Simulation summary

Compound; Case; Theory; Remark; Initial-state Zn 1s binding-energy shift (relative to its element's mean in the defect-free film) [eV]; Initial-state Zn 1s binding-energy shift (relative to the same atom without the defect) [eV]
a-InGaZnO4 cooled at a rate of 270 × 10¹² K/s; "Zn atom (bonded to 4 O; 3.42 Å from the defect) at an O vacancy holding one H (charge -1; as H on metal; the missing O was bonded to 1 In, 1 Ga and 2 Zn; nearest metals Ga at 1.9 Å, Zn at 2.1 Å, In at 2.3 Å, Ga at 2.4 Å and Zn at 2.5 Å)"; r2SCAN; "not checked against measurements; a learned potential made the glass; metals trap two of the electrons, and in HSE06 such forms are almost never as stable as charge +1; without the cell's charged background, about 0.2 eV higher per unit of positive charge; with the core hole its sign may differ"; 0.36; 0.05